DFT results

a Si dangling bond (backed by three O) with added F near the interface of SiO2 on Si(001) (model 3) (3.6 Å into the amorphous SiO2 from interface 2) was studied in HSE06 (remark: one site in one model; shallow levels aren't counted; a lower structure may be missing), where its single stable charge state over the full range of E_F in the Si gap equals 0.00 e.